crystal	symmetry	system	functional	remark	result
LiMgPdSn-type AlCoFeV	-	(110) surface, slab thickness = 6.0 Å	DFT (r2SCAN)	doubtful	electron work function 4.7 eV
Be3Cu	C2/m	neutral Be vacancy (site 2 of 3), 24-atom cell, Cu-rich	DFT (LDA)	-	defect formation energy 0.8 eV
tetragonal tetrapalladium sulfide	P$\bar{4}$2$_{1}$c, no. 114	-	r2SCAN+rVV10	-	electronic DOS in a window of about ±0.4 eV centered on the Fermi energy 0.526 states/eV per atom
beta-Sn3N4	P63/m	neutral N vacancy (site 2 of 2), 28-atom cell	r2SCAN+rVV10	doubtful	net spin magnetic moment per cell 0.490 Bohr magnetons; maximum atom-resolved spin moment 0.105 Bohr magnetons